{"compound": "CoNi₂Al₄ (100) surface", "space_group": "C2/m", "system": "film 4.4 angstroms in thickness", "method": "r²SCAN", "remark": "doubtful: the k-mesh, or the interpolation on it, may be too coarse", "electron work function [eV]": 4.26}
{"compound": "Ag4CuIn", "space_group": "P4/mmm", "system": "neutral Ag vacancy (12-fold site), 24-atom cell, from the pure elements", "method": "r²SCAN+D3(BJ)", "E_f [eV]": 0.63}
{"compound": "AuCu₅Sn₄", "space_group": "P1", "system": "neutral point defect V_Cu (next to 2 Au, 3 Cu and 5 Sn), supercell of 30 atoms", "method": "HSE", "DOS within ~0.4 eV of EF [states/eV per atom]": 0.280}
{"compound": "face-centered cubic Pt (311) surface", "system": "film 7.1 angstroms in thickness", "method": "HSE", "remark": "doubtful: it includes the strain energy of another functional's geometry", "surface energy σ [J/m²]": 1.93, "measured": "Pt (Fm-3m): mean surface energy = 2.28 J/m² (polycrystal)"}
{"compound": "Sr₂Ir (110) surface", "space_group": "Fm3̄m", "system": "film 7.6 angstroms in thickness", "method": "r²SCAN+D3(BJ)-ATM", "DOS within ~0.2 eV of EF [states/eV per atom]": 0.789}
{"compound": "BaAg₂SnS₂Se₂ (100) surface", "space_group": "C2", "system": "film 4.1 angstroms in thickness", "method": "mBEEF", "electron affinity (EA) [eV]": 3.80}
{"compound": "HfNi2As2", "space_group": "P-3m1", "method": "GGA-PBEsol", "remark": "without LO-TO splitting", "highest optical phonon frequency at Γ [cm⁻¹]": 294}
{"compound": "Sc₂In₃AlN₆", "space_group": "Cm", "system": "neutral point defect Nᵢ, supercell of 24 atoms", "method": "r²SCAN", "total spin magnetic moment of the cell [μB]": 1, "largest single-site spin moment (m_max) [μB]": 0.263}
{"compound": "orthorhombic BeSiN₂", "space_group": "Pna2₁", "system": "point defect Ag_Si, 1 of 8 replaced", "method": "r²SCAN", "remark": "doubtful: the cell isn't fully relaxed", "ΔE_sub [eV]": 10.09}
{"compound": "AgAu₃O₆", "space_group": "P1", "method": "GGA-PBEsol", "conduction-band effective mass [m_e]": 1.27}
{"compound": "Y₂Rh₅As₂", "space_group": "P4/mmm", "system": "point defect Ni_Rh (14-fold site), 1 of 20 replaced", "method": "r²SCAN", "length of lattice vector a [Å]": 4.192, "c-axis lattice parameter [Å]": 8.733, "mean distance between the dopant and its 14 nearest neighbours [Å]": 2.941, "relative variation of the volume per atom [%]": -0.263}
{"compound": "HfTiMnRh", "space_group": "P4mm", "method": "PET-OMat-S (machine-learned potential)", "GH [GPa]": 71.51, "isotropic Young's modulus in the Voigt–Reuss–Hill (VRH) scheme [GPa]": 188.9, "elastic tensor component C11 [GPa]": 291.9, "elastic tensor component C12 [GPa]": 109.7, "elastic tensor component C13 [GPa]": 116.6, "elastic tensor component C33 [GPa]": 317.4}